Computed values

| crystal | method | remark | thermodynamic threshold (T = 0 K) [eV] |
|---|---|---|---|
| the gas-phase dissociative electron attachment e⁻ + GeCl3(OSiMe3) → GeCl3⁻ + OSiMe3 | PBE0-D3(BJ)//ωB97X-D3(BJ) | not checked against measurements | 0.49 |